Simulation summary

Compound	Symmetry	Theory	Electron DOS effective mass [m_0]	N_C (300 K) [per cm³]	Energy offset of the second conduction band from the first [eV]	m_h* [m_0]	Valence-band density-of-states effective mass [m_0]	N_V (300 K) [per cm³]
Sc₂S₃	R3̄m	r²SCAN+rVV10	2.3	8.8e+19	0.91	0.79	3.0	1.3e+20
Ba3UN4	Fmm2	r2SCAN meta-GGA	8.5	6.2e+20	0.01	0.82	1.1	2.9e+19